Calculated properties

Calculations on aluminum substituting for gallium in tetragonal ZnGa2Se4 (space group #111) (sublattice concentration 1/8) with PBEsol yield a theoretical maximum gap around the Fermi energy of 1.278 eV and a theoretical HOMO-LUMO gap of 1.278 eV. Experimentally, undoped ZnGa2Se4 (phase not stated) has a band gap of 2.2 eV (298 K, approximate).
Calculations on arsenic substituting for tellurium (site 1 of 3) in rhombohedral Pb3SnSeTe3 (space group #160) (sublattice concentration 1/12) with HSE06 (remark: doubtful: the cells may differ in a second way, such as a distortion that only some of them made, so their differences needn't come from the stated change) yield a theoretical maximum gap around the Fermi energy of 0.656 eV.
Calculations on lanthanum substituting for barium (site 2 of 2) in monoclinic Ba2SiTe4 (space group #11) (sublattice concentration 1/8) with PBEsol yield a theoretical maximum gap around the Fermi energy of 0.622 eV and a theoretical HOMO-LUMO gap of 0.000 eV.
Calculations on orthorhombic YSc2AlN4 (space group #65) with HSE06 yield a theoretical maximum gap around the Fermi energy of 1.196 eV and a theoretical HOMO-LUMO gap of 1.196 eV.
Calculations on Y2BiSbO8 (space group Cmmm) with HSE06 (remark: doubtful) yield a theoretical maximum gap around the Fermi energy of 1.903 eV.
Calculations on a neutral Ge-on-Hf antisite in HfZrGe2O8 (space group Pm) (48-atom cell) with GW (G0W0@PBEsol) yield a theoretical maximum gap around the Fermi energy of 3.695 eV and a theoretical HOMO-LUMO gap of 3.695 eV.
Calculations on S substituting for As in InAl3AsSb3 (space group P1) (1 in 4) with revTPSS yield a theoretical maximum gap around the Fermi energy of 0.341 eV and a theoretical HOMO-LUMO gap of 0.000 eV.
Calculations on antimony substituting for zinc in monoclinic Zn2HfO4 (space group #12) (sublattice concentration 1/10) with HISS yield a theoretical maximum gap around the Fermi energy of 2.056 eV, a theoretical HOMO-LUMO gap of 2.041 eV, a total spin moment per cell of 1 Bohr magnetons and a highest spin moment of any atom of 0.155 Bohr magnetons.
Calculations on a neutral vacant oxygen site in tetragonal Mn3O4 (space group #88) (cell size N_atoms = 28) with B3PW91 yield a theoretical maximum gap around the Fermi energy of 1.696 eV, a theoretical HOMO-LUMO gap of 1.696 eV, a total spin moment per cell of 12 Bohr magnetons and a highest spin moment of any atom of 4.559 Bohr magnetons.
Calculations on boron substituting for aluminum in monoclinic Ga3Al2Sb5 (space group #5) (sublattice concentration 1/8) with TASK yield a theoretical maximum gap around the Fermi energy of 1.359 eV and a theoretical HOMO-LUMO gap of 1.359 eV. In the lab, Al0.4Ga0.6Sb (alloy, F-43m) shows a band gap of 1.16 eV (300 K, cast ingot, p-type 8.6e17 to 2.8e18 cm-3, optical).
Calculations on Ge substituting for C (site 1 of 2) in NaLa2C3O9F (space group P-6m2) (1 in 9) with HSE06 yield a theoretical maximum gap around the Fermi energy of 5.630 eV and a theoretical HOMO-LUMO gap of 5.630 eV.
Calculations on sulfur substituting for tellurium in hexagonal ZnTe (space group #181) (sublattice concentration 1/12) with HSE12 yield a theoretical maximum gap around the Fermi energy of 1.664 eV and a theoretical HOMO-LUMO gap of 1.664 eV. In the lab, undoped ZnTe (cubic, F-43m) shows a band gap of 2.25 eV (300 K).
With HSE06+D3(BJ), we obtain for ZrS3 (space group P21/m) a theoretical maximum gap around the Fermi energy of 2.029 eV and a theoretical HOMO-LUMO gap of 2.029 eV. Experiment gives it an optical gap of 2.17 eV (monoclinic, single crystal, optical transmission).
With OFR2, we obtain for orthorhombic Ba3Sn2O7 (space group #65) a theoretical maximum gap around the Fermi energy of 1.978 eV and a theoretical HOMO-LUMO gap of 1.978 eV.
With revPBE0, we obtain for trigonal Mg5ZnO6 (space group #164) a theoretical maximum gap around the Fermi energy of 6.161 eV and a theoretical HOMO-LUMO gap of 6.161 eV.
With evGW@r²SCAN, we obtain for bixbyite In2O3 (space group Ia-3) a theoretical maximum gap around the Fermi energy of 2.278 eV and a theoretical HOMO-LUMO gap of 2.278 eV. Experiment gives it a band gap of 2.8 eV (indirect).
Calculations on Y2Sc3AlN6 (space group C2) with HSE06 yield a theoretical maximum gap around the Fermi energy of 1.367 eV and a theoretical HOMO-LUMO gap of 1.367 eV.
With HSE06, we obtain for mercury substituting for cadmium in trigonal Na2CdSTe (space group #156) (sublattice concentration 1/9) a theoretical maximum gap around the Fermi energy of 2.037 eV and a theoretical HOMO-LUMO gap of 2.037 eV.
With r²SCAN+SOC, we obtain for CaZnSbH (space group R-3m) a theoretical maximum gap around the Fermi energy of 0.605 eV and a theoretical HOMO-LUMO gap of 0.605 eV.
With HSE06+D3(BJ), we obtain for a neutral tin-on-germanium antisite (next to 6 Se) in trigonal Sn2Ge2S3Se5 (space group #156) (cell size N_atoms = 36) a theoretical maximum gap around the Fermi energy of 0.481 eV and a theoretical HOMO-LUMO gap of 0.481 eV.
With HSE06, we obtain for triclinic Hg2Zn6Se5STe2 (space group #1) (pair in the close arrangement) a theoretical maximum gap around the Fermi energy of 1.109 eV and a theoretical HOMO-LUMO gap of 1.109 eV.
With HSE12s, we obtain for an ultrathin sheet of ZrSnS4 a theoretical maximum gap around the Fermi energy of 2.272 eV and a theoretical HOMO-LUMO gap of 2.272 eV.
Calculations on a neutral vacant yttrium site in rhombohedral Y2CS (space group #166) (cell size N_atoms = 28) with HSE06 yield a theoretical maximum gap around the Fermi energy of 0.781 eV and a theoretical HOMO-LUMO gap of 0.000 eV.
With DD-RSH-CAM, we obtain for MgCd2Zn3O6 (space group Pm) a theoretical maximum gap around the Fermi energy of 2.826 eV and a theoretical HOMO-LUMO gap of 2.826 eV.